Simulation summary

With r²SCAN+rVV10, we obtain for Ba3GeCl2 in C2/m a G of 15 GPa and an elastic modulus of 37 GPa.